* (11$\bar{2}$0) trigonal InCu$_{2}$AlO$_{4}$ surface (P$\bar{3}$m1), thickness t = 6.2 Å: r2SCAN surface energy σ 0.84 J/m2
* (10$\bar{1}$0) hexagonal SnAuLi surface (P6$_{3}$/mmc), thickness t = 12.3 Å: PET-OMAD-S (machine-learned potential) surface energy σ 1.07 J/m2
* (11$\bar{2}$0) trigonal CdMgAsCl surface (P3m1), thickness t = 8.8 Å: r2SCAN+D3(BJ) (remark: doubtful: it includes the strain energy of another functional's geometry) surface energy σ 0.34 J/m2
* hexagonal Na3Sb (P63/mmc), (0001) surface, 4.8 Å film: SCAN (remark: doubtful: it includes the strain energy of another functional's geometry) surface energy σ 0.31 J/m2
* (11$\bar{2}$0) trigonal YAlO$_{3}$ surface (P3m1), thickness t = 8.3 Å: MACE-MPA-0+D3(BJ) (machine-learned potential) surface energy σ 1.31 J/m2
* (10$\bar{1}$0) trigonal SnLi$_{2}$F$_{6}$ surface (P$\bar{3}$1m), thickness t = 8.7 Å: r2SCAN surface energy σ 0.37 J/m2
* (110) chalcopyrite GaAgS$_{2}$ surface, thickness t = 8.0 Å: PBEsol surface energy σ 0.42 J/m2
* (110) orthorhombic PtCo$_{2}$Fe surface (Pmmm), thickness t = 6.3 Å: EAM (force field) surface energy σ 2.25 J/m2
* (010) monoclinic Ga$_{3}$InP$_{2}$As$_{2}$ surface (Cm), thickness t = 4.0 Å: PBEsol surface energy σ 0.58 J/m2
* CuAu (C2/m), (010) surface, 9.6 Å film: PBE surface energy σ 1.07 J/m2
* (100) tetragonal Li$_{3}$PS$_{2}$Se$_{2}$ surface (P$\bar{4}$2$_{1}$m), thickness t = 12.3 Å: LDA (remark: doubtful: it includes the strain energy of another functional's geometry) surface energy σ 0.37 J/m2
* (110) tetragonal CoRuTaTi surface (P4mm), thickness t = 4.4 Å: PET-OMat-S (machine-learned potential) surface energy σ 2.01 J/m2